Within HSE06, As2S15 (C2/c) is found to have a calculated minimum direct band gap of 2.86 eV.